HfPtSe₆Sn (R3), -1.2% equibiaxial strain in (0001) by LDA => theoretical minimum direct band gap 1.107 eV
YNbP2 (R-3m), on the lattice of YHfP2 by PBEsol+DMFT => theoretical band gap E_g 0.00 eV
In₅S₃Sb₃ (Pmm2) by r2SCAN => volume 33.3 Å³ per atom
Ag₃Mg₅ (Cmmm) by r2SCAN => formation energy -0.16 eV per atom